Computed values

| Crystal | System | Method | Remark | Molecular ΔE_ads (negative for binding) [eV] |
|---|---|---|---|---|
| amorphous SiO2 film surface with an areal OH density of 4.1/nm² | SiH3(NSi2H6) adsorbed, 1.45 nm² cell | r²SCAN+rVV10 | not checked against measurements; one patch of a glass that a learned potential made; the slab has a lower form | -0.69 |
| bare W(110) | tetrakis(dimethylamido)molybdenum adsorbed on a full inhibitor layer of (dimethylamino)trimethylsilane (bound by SiMe3(NMe2) → SiC5H14N* + ½ H2; 2.0 per nm²), 1.48 nm² cell | r²SCAN+rVV10 | not checked against measurements | -0.59 |
| amorphous Si3N4 film surface with NH2 and NH site densities of 4.3 and 4.3 nm⁻², respectively | bis(2,4-dimethylpentadienyl)ruthenium adsorbed, 1.16 nm² cell | ωB97M-V//r²SCAN+rVV10 | not checked against measurements; one patch of a glass that a learned potential made; the slab has a lower form | -1.03 |
| pristine Ru(0001) | methoxo(methyl)bis(methylcyclopentadienyl)hafnium adsorbed on a full inhibitor layer of pyridine (bound by pyridine → pyridine*; 2.5 per nm²), less one molecule per cell,, 1.57 nm² cell | rev-vdW-DF2//r²SCAN+rVV10 | not checked against measurements | -1.17 |
| amorphous HfO2 film surface with an areal OH density of 6.7/nm² | HfCl4 adsorbed, 1.19 nm² cell | optB88-vdW//r²SCAN+rVV10 | not checked against measurements; one patch of a glass that a learned potential made | -2.59 |
| amorphous Al2O3 film surface with an areal OH density of 7.2/nm² | benzoic acid adsorbed, 1.11 nm² cell | r²SCAN+rVV10 | not checked against measurements; includes a surface proton's move; one patch of a glass that a learned potential made; the slab has a lower form | -1.67 |